First-principles data

Q: What does SevenNet-0 (machine-learned potential) give for TiMoZn4 in F-43m?
A: The ΔEf is -0.13 eV atom⁻¹.

Q: What does PBEsol+DMFT give for orthorhombic Co₂MnY₂ in Immm?
A: The largest long-lived d-shell local moment in the paramagnetic state is 2.744 μB and the max. instantaneous d moment is 3.123 μB.